Calculated properties

Compound; Space group; Method; Remark; Surface energy γ [J/m²]
Sr3NiOs2O9(01-12) slab; #164; DFT-r2SCAN; may be polar; 1.35
SrB4O7(111) slab; #31; DFT-r2SCAN; -; 1.18
Nb6AlSb(100) slab; #200; DFT-r2SCAN; -; 2.08
MnCu3(111) slab; #221; DFT-r2SCAN; -; 1.45